a free-standing (-111) film of 6 cation layers cut from monoclinic (P21/c) ZrO2 (bare, doped with 1 La for Zr and 1 F for O per 44 Å² cell, dopants in the middle layers) was studied in r²SCAN+rVV10 (remark: not checked against measurements), where its minimum La–F distance equals 2.41 angstrom and its average change in host bond vectors far from the dopant sites equals 0.03 angstrom.